Task: estimate the DFT-r2SCAN result for LaFeRhSi2 in I-4m2.
Answer: ΔHf -0.79 eV atom⁻¹

Task: estimate the r2SCAN+rVV10 result for Ba5Sb2O2 in C2/m.
Answer: ΔHf -1.94 eV atom⁻¹

Q: What does DFT-r2SCAN give for ZnGa8 in I4/mmm?
A: The ΔHf is 0.15 eV atom⁻¹.

Task: estimate the DFT-r2SCAN result for Zr5Ga3O in P6_3/mcm.
Answer: ΔHf -1.18 eV atom⁻¹

Task: estimate the r2SCAN+rVV10 result for SrSc2Te4 in Pnma.
Answer: ΔHf -1.62 eV atom⁻¹

Task: estimate the DFT-r2SCAN result for Zr5AgSb3 in P63/mcm.
Answer: ΔHf -0.71 eV atom⁻¹

Q: What does DFT-r2SCAN give for Cs2RbNdF6 in P2_1/c?
A: The ΔHf is -3.50 eV atom⁻¹.

Q: What does r2SCAN+rVV10 give for C11H18N8O3 in Pmn2_1?
A: The ΔHf is -0.33 eV atom⁻¹.

Task: estimate the DFT-r2SCAN result for BaSr(CN2)Cl2 in Cm.
Answer: ΔHf -1.82 eV atom⁻¹

Q: What does DFT-r2SCAN give for Hf2N2S in P-3m1?
A: The ΔHf is -1.98 eV atom⁻¹.

Task: estimate the DFT-r2SCAN result for CrCoRuGe in F-43m.
Answer: ΔHf -0.12 eV atom⁻¹

Q: What does r2SCAN+rVV10 give for BaSnS2 in Pmc2_1?
A: The ΔHf is -1.52 eV atom⁻¹.

Q: What does DFT-r2SCAN give for Na2SrThO4 in P2/m?
A: The ΔHf is -2.82 eV atom⁻¹.

Q: What does DFT-r2SCAN give for Rh2BiSb in P-6m2?
A: The ΔHf is -0.34 eV atom⁻¹.

Q: What does DFT-r2SCAN give for NaTaO2 in P6_3/mmc?
A: The ΔHf is -2.44 eV atom⁻¹.

Task: estimate the DFT-r2SCAN result for V2MoAl in Ama2.
Answer: ΔHf -0.23 eV atom⁻¹

Task: estimate the DFT-r2SCAN result for Zn2Al3 in C2/m.
Answer: ΔHf 0.06 eV atom⁻¹

Task: estimate the r2SCAN+rVV10 result for CsPuCl5 in C2/c.
Answer: ΔHf -2.22 eV atom⁻¹

Q: What does DFT-r2SCAN give for Mg3Rh2Au in P4/mmm?
A: The ΔHf is -0.56 eV atom⁻¹.

Task: estimate the DFT-r2SCAN result for Mg2Co3Ga in R-3m.
Answer: ΔHf -0.14 eV atom⁻¹

Q: What does DFT-r2SCAN give for Fe14RhIr in P4/mmm?
A: The ΔHf is -0.09 eV atom⁻¹.

Task: estimate the r2SCAN+rVV10 result for Tl2GeIBr3 in I4mm.
Answer: ΔHf -0.70 eV atom⁻¹

Q: What does DFT-r2SCAN give for IrPt2Ga8 in C2/m?
A: The ΔHf is -0.41 eV atom⁻¹.

Task: estimate the DFT-r2SCAN result for Y3CuAl4 in Pmmn.
Answer: ΔHf -0.42 eV atom⁻¹

Task: estimate the r2SCAN+rVV10 result for Na2Sm2PaS6 in C2/m.
Answer: ΔHf -2.02 eV atom⁻¹

Task: estimate the DFT-r2SCAN result for CeZr4S8 in R-3m.
Answer: ΔHf -1.96 eV atom⁻¹

Task: estimate the DFT-r2SCAN result for WFeNiIr in I-4m2.
Answer: ΔHf -0.14 eV atom⁻¹

Task: estimate the DFT-r2SCAN result for Zn3Al2Se6 in R3.
Answer: ΔHf -0.92 eV atom⁻¹

Task: estimate the DFT-r2SCAN result for Pd2AuGa in Fmmm.
Answer: ΔHf -0.45 eV atom⁻¹

Q: What does DFT-r2SCAN give for Fe5Al in P4/mmm?
A: The ΔHf is -0.09 eV atom⁻¹.

Q: What does r2SCAN+rVV10 give for U2TiSe6 in C2/m?
A: The ΔHf is -1.35 eV atom⁻¹.

Q: What does DFT-r2SCAN give for Mn3CrS6 in R-3?
A: The ΔHf is -0.89 eV atom⁻¹.